Simulation summary

WSi2/Si (001) contact, with segregated Pd
functional: r2SCAN with HSE06 band edges
remark: this method failed its lab check
electron barrier: 0.55 eV
hole barrier: 0.57 eV

Sr-terminated orthorhombic perovskite-type SrHfO3 (101)–Ir (001) interface
functional: r2SCAN+rVV10 with HSE06 band edges
electron barrier: 2.61 eV

rhombohedral Al2O3 (0001) with a HfH2 (112) overlayer
functional: r2SCAN+rVV10 with HSE06 band edges
remark: this method failed a lab check: a barrier's change between two metals on one substrate
electron barrier: 3.37 eV
hole barrier: 4.83 eV

ZrZn2/ZnO (10-10) contact
functional: r2SCAN with HSE06 band edges
remark: this method failed its lab check
electron barrier: -0.41 eV
hole barrier: 2.91 eV

Ni3Si/AlGaN2 (000-1) contact
functional: r2SCAN with HSE06 band edges
remark: this method failed its lab check
electron barrier: 1.65 eV
hole barrier: 2.53 eV

Ti2N/Si (001) contact
functional: r2SCAN with HSE06 band edges
remark: this method failed its lab check
electron barrier: 0.42 eV
hole barrier: 0.70 eV

VIr3/GaN (0001) contact
functional: r2SCAN with HSE06 band edges
remark: this method failed its lab check
electron barrier: 1.44 eV
hole barrier: 1.71 eV

ScNiGa2/ZnSe (001) contact
functional: r2SCAN with HSE06 band edges
remark: this method failed its lab check
electron barrier: 0.64 eV
hole barrier: 1.65 eV

amorphous Ga0.9Sc0.1O0.91N0.39 in contact with 4H-SiC
functional: r2SCAN with hybrid band edges
remark: a learned potential made the glass; this method failed a lab check: barrier for electrons
electron barrier: -1.095 eV

ZrPt3/AlN (0001) contact
functional: r2SCAN with HSE06 band edges
remark: this method failed its lab check
electron barrier: 3.49 eV
hole barrier: 2.12 eV

LuSi/Si (001) contact
functional: r2SCAN with HSE06 band edges
remark: this method failed its lab check
electron barrier: 0.26 eV
hole barrier: 0.86 eV

AlSb (110) with a V3B4 (001) overlayer
functional: r2SCAN+rVV10 with HSE06 band edges
remark: this method failed a lab check: a barrier's change between two metals on one substrate
electron barrier: 1.06 eV
hole barrier: 0.49 eV